3C-gallium monophosphide, substitutional Si on the Ga site next to substitutional O on the P site (Si_Ga–O_P), +1 charge state, S = 1/2, symmetry close to Cs by PBEsol on HSE06 geometries (remark: this charge is never the stable one) -> net spin on all the Ga atoms 0.59 electrons, net spin on all the O atoms 0.08 electrons, net spin on all the P atoms 0.30 electrons, net spin on all the Si atoms 0.02 electrons
InGaZnO4 (indium gallium zinc oxide) (P2/m), substitutional Os on the Ga site (Os_Ga), row-ordered Ga/Zn, charge state 0, S = 3/2, approximate Cs symmetry by HSE06 -> net spin on all the Ga atoms 0.03 electrons, net spin on all the In atoms 0.01 electrons, net spin on all the O atoms 0.68 electrons, net spin on all the Os atoms 2.20 electrons, net spin on all the Zn atoms 0.07 electrons